formula	symmetry	case	method	remark	result	observed
InGaS<sub>2</sub> (indium gallium sulfide)	-	nanosheet, same cell size and shape as InGaSe<sub>2</sub>	GGA-PBE	doubtful	hole eff. mass (directional harmonic avg.) 2.325 m_e	-
titanium(IV) chloride	P2/c	same cell size and shape as ZrCl<sub>4</sub>	PBE+D3(BJ)	doubtful	hole eff. mass (directional harmonic avg.) 3.237 m_e	-
InAlO<sub>3</sub> (indium aluminum oxide)	R-3c	-	GGA-PBEsol	-	hole eff. mass (directional harmonic avg.) 1.959 m_e	-
Sb₂PClI₂	Pmc2₁, no. 26	cell parameters taken from Sb₂AsClI₂	PBE+D3(BJ)	-	hole eff. mass (directional harmonic avg.) 0.871 m_e	-
GeSi<sub>2</sub>N<sub>4</sub>	Imma	-	GGA-PBEsol	-	hole eff. mass (directional harmonic avg.) 0.685 m_e	-
WMoTe<sub>4</sub> (tungsten molybdenum telluride)	Pmmn	-	LDA	-	hole eff. mass (directional harmonic avg.) 1.312 m_e	-
scandium tantalate	P-4m2	under 5 GPa	GGA-PBE	-	hole eff. mass (directional harmonic avg.) 1.131 m_e	-
intermetallic NbMnCoAl	F-43m	-	r²SCAN	doubtful	hole eff. mass (directional harmonic avg.) 0.744 m_e	-
KLaZr2O6	Pmm2	-	GGA-PBE	doubtful	hole eff. mass (directional harmonic avg.) 1.971 m_e	-
4H-SiC	P63mc	-3.6% biaxial strain in the (0001) plane, other dimensions held	GGA-PBEsol	-	hole eff. mass (directional harmonic avg.) 0.763 m_e; strain-induced change in total energy 54.08 meV atom⁻¹; direction-averaged in-plane stress σ<sub>ip</sub> (positive for tension) -25.32 GPa	unstrained SiC (4H, P63mc): hole mass 1 m_e (density-of-states)
GeBi<sub>3</sub>SbTe<sub>7</sub>	P3m1	under biaxial strain of +1.2% in the (0001) plane	r²SCAN+rVV10	-	hole eff. mass (directional harmonic avg.) 0.136 m_e; strain-induced change in total energy 2.063 meV atom⁻¹; direction-averaged in-plane stress σ<sub>ip</sub> (positive for tension) 0.848 GPa	-
HfZrTi<sub>2</sub>O<sub>8</sub> (hafnium zirconium titanium oxide)	Pm	+3% strain applied along the [010] axis	GGA-PBEsol	doubtful	hole eff. mass (directional harmonic avg.) 1.950 m_e	-
SnSi<sub>4</sub>C<sub>5</sub>	R3m	-	GGA-PBE	-	hole eff. mass (directional harmonic avg.) 0.613 m_e	-
TiGeO<sub>4</sub>	F-43m	-	MS2	doubtful	hole eff. mass (directional harmonic avg.) 2.323 m_e	-
yttrium niobate	Cmmm	under 5 GPa	LDA	-	hole eff. mass (directional harmonic avg.) 2.204 m_e	-
K<sub>6</sub>InAuS<sub>4</sub> (potassium indium gold sulfide)	R-3	-	GGA-PBEsol	-	hole eff. mass (directional harmonic avg.) 2.131 m_e	-